{"formula": "CoCs2Se2", "sg": "Ibam, #72", "case": "biaxially strained by +1.6% in the (100) plane, cell otherwise fixed", "xc": "PET-OMat-S (machine-learned potential)", "remark": "not the ground state", "energy relative to the unstrained cell [meV/atom]": 2.368, "mean in-plane stress, positive in tension [GPa]": 0.627}
{"formula": "ordered Al0.75Ga0.25N", "sg": "Pm-3m, #221", "case": "biaxially strained by +2.25% in the (001) plane, cell otherwise fixed", "xc": "MACE-MPA-0+D3(BJ) (machine-learned potential)", "energy relative to the unstrained cell [meV/atom]": 13.95, "mean in-plane stress, positive in tension [GPa]": 10.88}
{"formula": "Li2MgPb", "sg": "P63/mmc", "case": "+1.2% biaxial strain in the (10-10) plane", "xc": "r2SCAN", "energy relative to the unstrained cell [meV/atom]": 1.254, "mean in-plane stress, positive in tension [GPa]": 0.716}
{"formula": "zinc-blende Si0.5Ge0.5", "case": "under biaxial strain of -1% in the (001) plane", "xc": "Tersoff (force field)", "energy relative to the unstrained cell [meV/atom]": 2.066, "mean in-plane stress, positive in tension [GPa]": -1.570}
{"formula": "CoFe2Ni", "sg": "P4/mmm, #123", "case": "-2.25% uniaxial strain parallel to [100]", "xc": "r²SCAN+rVV10", "remark": "doubtful: it includes the strain energy of another functional's geometry", "energy relative to the unstrained cell [meV/atom]": 14.84}
{"formula": "WRuN", "sg": "P4/nmm", "case": "+2.4% uniaxial strain along [100]", "xc": "PBEsol", "remark": "doubtful", "energy relative to the unstrained cell [meV/atom]": 9.866}
{"formula": "MnNbP", "sg": "Pnma, #62", "case": "-3% strain along [010], no Poisson relaxation", "xc": "MACE-MPA-0 (machine-learned potential)", "energy relative to the unstrained cell [meV/atom]": 9.706, "uniaxial stress, positive in tension [GPa]": -8.611}
{"formula": "GeN4SiZn2", "sg": "P21, #4", "case": "under biaxial strain of +1.5% in the (100) plane", "xc": "PET-OMat-S (machine-learned potential)", "energy relative to the unstrained cell [meV/atom]": 5.719, "mean in-plane stress, positive in tension [GPa]": 5.353}
{"formula": "BaCaO6Ti2", "sg": "P4/mmm, #123", "case": "under biaxial strain of +0.5% in the (001) plane", "xc": "rigid-ion Morse (force field)", "energy relative to the unstrained cell [meV/atom]": 0.503, "mean in-plane stress, positive in tension [GPa]": 1.279}
{"formula": "B2NP", "sg": "Cm, #8", "case": "+1.2% uniaxial strain parallel to [001]", "xc": "GFN1-xTB (tight binding)", "energy relative to the unstrained cell [meV/atom]": 1.716, "uniaxial stress, positive in tension [GPa]": 4.704}
{"formula": "ordered RuGe0.5Si0.5", "sg": "P4/mmm, #123", "case": "under biaxial strain of +2% in the (110) plane", "xc": "MACE-MPA-0 (machine-learned potential)", "energy relative to the unstrained cell [meV/atom]": 10.80, "mean in-plane stress, positive in tension [GPa]": 6.151}
{"formula": "AlInN3Sc", "sg": "Cm, #8", "case": "under biaxial strain of -1.2% in the (001) plane", "xc": "PBEsol", "energy relative to the unstrained cell [meV/atom]": 3.117, "mean in-plane stress, positive in tension [GPa]": -3.092}
{"formula": "NbO6Pb2Zr", "sg": "P4/mmm, #123", "case": "-2.25% strain along [001], no Poisson relaxation", "xc": "MACE-MPA-0 (machine-learned potential)", "energy relative to the unstrained cell [meV/atom]": 6.751, "uniaxial stress, positive in tension [GPa]": -7.007}
{"formula": "MoN", "sg": "P63/mmc, #194", "case": "under biaxial strain of -0.8% in the (0001) plane", "xc": "PET-OMAD-S (machine-learned potential)", "energy relative to the unstrained cell [meV/atom]": 2.352, "mean in-plane stress, positive in tension [GPa]": -4.865}
{"formula": "tetragonal KNbO3", "case": "+1.6% uniaxial strain parallel to [100]", "xc": "CHGNet 0.3.0+D3(BJ) (machine-learned potential)", "energy relative to the unstrained cell [meV/atom]": 2.448, "uniaxial stress, positive in tension [GPa]": 3.692}
{"formula": "C2PbSi", "sg": "R3m, #160", "case": "biaxially strained by -3% in the (0001) plane, cell otherwise fixed", "xc": "CHGNet 0.3.0+D3(BJ) (machine-learned potential)", "energy relative to the unstrained cell [meV/atom]": 25.09, "mean in-plane stress, positive in tension [GPa]": -10.66}